First-principles data

[r²SCAN] antiperovskite Y3TlC (space group Pm-3m), r2SCAN structure (remark: its Fermi surface is small, so slight doping could change this greatly): average carrier speed at the Fermi level = 2.65 ×10⁵ m/s
[LAK] InBi (space group P4/nmm), r2SCAN structure (remark: without dispersion, so weakly bound layers or chains may lie too far apart): average carrier speed at the Fermi level = 7.61 ×10⁵ m/s
[r2SCAN with spin–orbit coupling] NbPtGe (space group Pnma), r2SCAN structure, axes b < a < c: average carrier speed at the Fermi level = 2.78 ×10⁵ m/s
[LAK] Ga2Pd2La (space group P4/nmm), after r2SCAN structural relaxation (remark: a lower, magnetic state may exist): average carrier speed at the Fermi level = 5.24 ×10⁵ m/s
[r²SCAN] Cu3Au-type Pt3Sc, after r2SCAN structural relaxation: average carrier speed at the Fermi level = 5.11 ×10⁵ m/s
[LAK] TlPt5As (space group P4/mmm), after r2SCAN structural relaxation: average carrier speed at the Fermi level = 6.89 ×10⁵ m/s
[r²SCAN] AuIn2 (space group Fm-3m), r2SCAN structure: average carrier speed at the Fermi level = 12.9 ×10⁵ m/s
[HSE] PdAsSe (space group P213), after r2SCAN structural relaxation: average carrier speed at the Fermi level = 5.05 ×10⁵ m/s